Within DD-r²SCANH with spin-orbit coupling, α-Ga2O3 (R-3c) is found to have an excess of the least direct gap over the band gap by DD-r2SCANH of 0.24 eV.